DFT results

r2SCAN+rVV10 gives a (100) slab of cubic strontium yttrium niobate (Fm-3m, cubic) an E_surf of 1.23 J m-2.

r2SCAN meta-GGA predicts that a (100) slab of monoclinic Ra3TiTa4O15 (Pc, monoclinic) has an E_surf of 0.90 J m-2.

r2SCAN meta-GGA predicts that a (001) slab of tetragonal TaZn2Al (P4/mmm, tetragonal) has an E_surf of 2.05 J m-2.

r2SCAN meta-GGA predicts that a (112) slab of tetragonal dihafnium silicide (I4/mcm, tetragonal) has an E_surf of 2.39 J m-2.

r2SCAN meta-GGA predicts that a (011) slab of orthorhombic Nb6Si5 (Ibam, orthorhombic) has an E_surf of 2.07 J m-2.

r2SCAN+rVV10 predicts that a (010) slab of orthorhombic Cu2CdGeTe2Se2 (Fmm2, orthorhombic) has an E_surf of 0.53 J m-2.

r2SCAN meta-GGA predicts that a (100) slab of tetragonal OsGa3 (P4_2/mnm, tetragonal) (remark: may be polar) has an E_surf of 1.64 J m-2.

r2SCAN meta-GGA predicts that a (001) slab of orthorhombic MnPd3Ge2 (Pnma, orthorhombic) has an E_surf of 1.35 J m-2.

r2SCAN meta-GGA predicts that a (010) slab of orthorhombic lithium metathiogermanate (Cmc2_1, orthorhombic) has an E_surf of 0.36 J m-2.

r2SCAN meta-GGA gives the (100) surface of Li2SiSe3 (Cmc21) an E_surf of 0.23 J m-2.

r2SCAN meta-GGA predicts that the (001) surface of KGaSb4 (Pnma) has an E_surf of 0.42 J m-2.

r2SCAN meta-GGA gives a (111) slab of orthorhombic La2NiN (Cmcm, orthorhombic) (NSP calculation) an E_surf of 0.74 J m-2.

r2SCAN meta-GGA predicts that the (010) surface of Al2Te4O11 (Pc) (remark: perhaps lowered by a distortion) has an E_surf of 1.14 J m-2.

r2SCAN+U gives the (20-21) surface of Li2Co3NbO8 (P63mc) (no spin) (remark: may be polar) an E_surf of 1.46 J m-2.

r2SCAN meta-GGA predicts that a (107) slab of tetragonal W3Mo4 (I4/mmm, tetragonal) has an E_surf of 3.25 J m-2.

r2SCAN meta-GGA predicts that a (21-30) slab of hexagonal Hf5NiSb3 (P6_3/mcm, hexagonal) (NSP calculation) has an E_surf of 1.31 J m-2.

r2SCAN meta-GGA gives a (111) slab of tungsten aluminum boride MAB phase an E_surf of 2.17 J m-2.

r2SCAN meta-GGA gives a (11-21) slab of trigonal Ba3Si6O12N2 (P-3, trigonal) an E_surf of 0.98 J m-2.

r2SCAN meta-GGA predicts that a (001) slab of monoclinic Sr2AgIn3 (Cm, monoclinic) has an E_surf of 0.55 J m-2.

r2SCAN+rVV10 gives a (111) slab of tetragonal GdPt3Si (P4mm, tetragonal) an E_surf of 1.62 J m-2.

r2SCAN meta-GGA gives a (100) slab of orthorhombic AsHS2 (Pna2_1, orthorhombic) an E_surf of 0.06 J m-2.

DFT (PBEsol) predicts that a (11-20) slab of rhombohedral TiNb4Mo3 (R-3m, rhombohedral) has an E_surf of 2.62 J m-2.

r2SCAN meta-GGA gives a (11-23) slab of rhombohedral V3N2 (R-3c, rhombohedral) an E_surf of 2.23 J m-2.

r2SCAN meta-GGA predicts that a (113) slab of tetragonal VPd6Al (P4/mmm, tetragonal) has an E_surf of 1.72 J m-2.

r2SCAN+rVV10 predicts that a (331) slab of L21 ScNi2Al (NSP calculation) has an E_surf of 2.05 J m-2.

r2SCAN meta-GGA predicts that the (0001) surface of OsAl3 (P63/mmc) has an E_surf of 1.48 J m-2.

r2SCAN+rVV10 gives the (11-1) surface of Hg2Zn2TeSe3 (C2) an E_surf of 0.38 J m-2.

r2SCAN meta-GGA predicts that the (20-1) surface of LiCa3Ga3 (C2/m) has an E_surf of 0.64 J m-2.

r2SCAN+rVV10 predicts that a (210) slab of orthorhombic Pd2Te (Pnma, orthorhombic) has an E_surf of 0.72 J m-2.

r2SCAN meta-GGA predicts that a (001) slab of tetragonal Ti2VPd (P4/mmm, tetragonal) has an E_surf of 1.85 J m-2.

DFT (PBEsol) gives a (100) slab of antiperovskite Er3InN an E_surf of 1.32 J m-2.

r2SCAN+rVV10 predicts that a (102) slab of tetragonal BeZnSn2As4 (I-42m, tetragonal) has an E_surf of 0.87 J m-2.